Calculated properties

Q: What does DFT-PBEsol give for monoclinic Ga$_{2}$S$_{3}$ (+2.25% shear strain between [001] and [010])?
A: The mean electron mass is 0.22 m_e.

Q: What does DFT-r2SCAN give for PdInF$_{6}$ (P2$_{1}$/c)?
A: The volume is 14 Å³/atom.

Task: estimate the BLYP result for HfMnIrSn (F-43m).
Answer: volume 17 Å³/atom

Q: What does DFT-r2SCAN give for cubic Hf$_{3}$N$_{4}$ (I$\bar{4}$3d) (+3% biaxial strain in the (110) plane)?
A: The energy relative to the unstrained cell is 19.78 meV/atom and the mean in-plane stress, positive in tension is 8.569 GPa.

Q: What does PET-OMat-S (machine-learned potential) give for RhCo3 (Imm2) (remark: without LO-TO splitting)?
A: The top optical phonon is 277 cm-1.

Task: estimate the MGGAC result for MnNiZn$_{6}$ (I4/mmm) (at 6 GPa).
Answer: density of states within about 0.4 eV of the Fermi level 0.315 states/eV per atom and largest spin moment on one atom 3.369 μB

Q: What does DFT-r2SCAN give for Al2Sn2O7 (C2/c) (on the lattice of Al2Ge2O7)?
A: The mean electron mass is 0.36 m_e.

Q: What does DFT-r2SCAN give for Ni$_{3}$N (P6$_{3}$22) (+2% biaxial strain in the (10-10) plane)?
A: The density of states within about 0.2 eV of the Fermi level is 0.580 states/eV per atom, the energy relative to the unstrained cell is 6.906 meV/atom and the mean in-plane stress, positive in tension is 5.659 GPa.

Task: estimate the PET-OMat-S (machine-learned potential) result for K2SnI6 (Fm-3m).
Answer: energy of formation -1.0 eV/atom

Q: What does GFN1-xTB (tight binding) give for ordered Sn$_{0.625}$Si$_{0.375}$ (P$\bar{4}$m2) (+2.25% shear strain between [110] and [001])?
A: The energy relative to the unstrained cell is 1.014 meV/atom and the shear stress is 0.539 GPa.

Q: What does SevenNet-l3i5 (machine-learned potential) give for MnNi$_{6}$Zn (P4/mmm)?
A: The energy of formation is -0.1 eV/atom.

Task: estimate the PET-OMat-S (machine-learned potential) result for Al (P6/mmm).
Answer: elastic constant C11 86.47 GPa, elastic constant C12 76.68 GPa, elastic constant C13 39.74 GPa, elastic constant C33 109.9 GPa and elastic constant C44 -14.22 GPa

Task: estimate the DFT-HSE06 result for BaSrCuP2 (Cmc21) (-1% biaxial strain in the (001) plane).
Answer: calculated band gap 0.0 eV

Q: What does rMS-RPBEl give for Ba$_{3}$GeO (Pm$\bar{3}$m)?
A: The volume is 32 Å³/atom.

Task: estimate the SevenNet-0 (machine-learned potential) result for Ta$_{3}$W$_{4}$ (R3m).
Answer: lowest optical phonon at the zone centre (negative if imaginary) 69.09 cm⁻¹

Task: estimate the HSE06+D3(BJ) result for C5H8NO3PS (P21/c) (at 3 GPa).
Answer: lowest optical phonon at the zone centre (negative if imaginary) 65.72 cm⁻¹

Q: What does WC give for Pb4SnSe2Te3 (Imm2) (remark: doubtful: it includes the strain energy of another functional's geometry)?
A: The energy of formation is -0.4 eV/atom.

Task: estimate the DFT-HSE06 result for ScWO$_{4}$ (Cmmm).
Answer: bulk modulus 227 GPa

Q: What does DFT-r2SCAN give for V2SiGe (Pmmm) (on the lattice of Ti2SiGe)?
A: The mean distance to the nearest neighbour is 2.622 Å and the mean distance from the V site to its 12 nearest neighbours is 2.804 Å.

Q: What does OFR2 give for W3Sn (Pm-3n)?
A: The volume is 17 Å³/atom.

Task: estimate the SevenNet-l3i5 (machine-learned potential) result for Ga$_{2}$NSb (P3m1).
Answer: volume 18 Å³/atom

Q: What does MS1 give for Ba$_{3}$Sr$_{5}$Mg (Imm2) (-0.75% biaxial strain in the (010) plane)?
A: The density of states within about 0.2 eV of the Fermi level is 1.051 states/eV per atom.

Task: estimate the PET-OMat-S (machine-learned potential) result for V$_{2}$Cr$_{3}$ (I4/mmm).
Answer: volume 12 Å³/atom

Q: What does vdW-DF-C09 give for Ti$_{4}$PtS$_{10}$ (C2/m) (+3% biaxial strain in the (001) plane) (remark: doubtful: the gap is so narrow that the bands may be crossed or inverted)?
A: The calculated smallest direct gap is 0.287 eV.

Q: What does DFT-PBEsol give for MnAlPb (P4/nmm)?
A: The elastic constant C13 is 43.62 GPa, the elastic constant C33 is 139.6 GPa, the elastic constant C44 is 51.69 GPa, the largest spin moment on one atom is 2.370 μB, the orbital moment of the most magnetic element is 0.056 μB and the Poisson's ratio (Hill average) is 0.247.

Task: estimate the rVV10 result for Sr$_{3}$In$_{2}$O$_{4}$Te$_{2}$ (R$\bar{3}$m) (at 3 GPa).
Answer: density of states within about 0.4 eV of the Fermi level 0.279 states/eV per atom

Task: estimate the DFT-r2SCAN result for ordered SrMgSn$_{0.25}$Ge$_{0.75}$ (Pm).
Answer: mean distance from the Ge site to its first shell of neighbours 3.089 Å

Q: What does r2SCAN+SOC give for CsFe2P2 (I4/mmm) (on the lattice of CsFe2As2) (remark: doubtful)?
A: The net moment is 0.3 μB/atom.

Q: What does GFN1-xTB (tight binding) give for NbWZr2S8 (P3m1) (at 1.5 GPa)?
A: The density of states within about 0.4 eV of the Fermi level is 0.454 states/eV per atom.

Q: What does DFT-r2SCAN give for Nb$_{5}$W$_{2}$ (I4/mmm)?
A: The density of states within about 0.2 eV of the Fermi level is 0.931 states/eV per atom.

Task: estimate the DFT-HSE06 result for Ba$_{4}$Ga (I4/m).
Answer: lowest optical phonon at the zone centre (negative if imaginary) 40.11 cm⁻¹

Task: estimate the DFT-PBEsol result for Pb$_{5}$SnSe$_{4}$Te$_{2}$ (Pm).
Answer: energy of formation -0.3 eV/atom